crystal  case  functional  remark  binding energy (positive if bound) relative to 2 separate atoms of interstitial H 5.2 Å into the amorphous Al2O3 (Fermi level at the VBM of amorphous InGaZnO4) [eV]  binding energy (positive if bound) relative to 2 separate atoms of interstitial H 5.2 Å into the amorphous Al2O3 (Fermi level at mid-gap of amorphous InGaZnO4) [eV]
O vacancy with 2 added H atoms near the amorphous Al2O3/amorphous InGaZnO4 interface  5.1 Å into the amorphous Al2O3 from interface 1  HSE06 hybrid DFT  one site in one model; a nearby site is lower; a lower state of another sort isn't counted; a lower structure may be missing; the passivant doesn't stay bonded at the defect; not checked against measurements  -0.38  -0.38